HSE06 hybrid DFT run on (110) cubic NbCr surface (Pm-3m), 6.5 Å slab finished: density of states within about 0.2 eV of the Fermi level = 0.541 states/eV per atom, spin polarisation near the Fermi level = -44.41 %, largest spin moment on one atom = 3.199 μB
HISS run on CoO8Cl2 (R-3), sheet, 1 layer finished: computed band gap = 6.5 eV
r²SCAN+D3(BJ)-ATM+SOC run on (001) monoclinic La2GaN3 surface (C2/c), 17.8 Å slab finished: surface energy = 1.5 J/m2
PET-OMat-S (machine-learned potential) run on cubic Ba7Ca (Fm-3m), Li_{Ca}, 1 in every 4 substituted finished: substitution energy = 0.3 eV
HSE06 hybrid DFT run on Sr4Cu4Sb3As (I4mm) finished: computed band gap = 0.0 eV
HSE06 hybrid DFT run on tetragonal Cd2Hg3Zn3S8 (P-4), Al_{Zn} (site 1 of 2), 1 in every 6 substituted finished: computed widest gap near the Fermi level = 1.637 eV, computed gap between filled and empty levels = 0.000 eV
r2SCAN meta-GGA run on (100) monoclinic FePt3Ga surface (C2/c), 6.5 Å slab finished: net moment = 0.8 μB/atom
DFT (PBEsol) run on monoclinic Ag2Cr3TaS8 (P2/m) (remark: not the ground state) finished: largest spin moment on one atom = 2.677 μB
PBEsol+SOC run on CoOsF6 (R-3) finished: net moment = 0.6 μB/atom
DFT (PBEsol) run on FeTa2O6 (C2/m), (010) surface, 5.6 Å film finished: work function = 3.5 eV
r2SCAN meta-GGA run on (0001) hexagonal InSn3 surface (P6_3/mmc), 5.5 Å slab (remark: doubtful) finished: density of states within about 0.2 eV of the Fermi level = 0.427 states/eV per atom
r²SCAN+D3(BJ)-ATM+SOC run on rhombohedral Ba8Pd3Cu (R-3m), neutral V_{Ba} (next to 3 Pd), periodic cell with 24 atoms finished: density of states within about 0.4 eV of the Fermi level = 0.710 states/eV per atom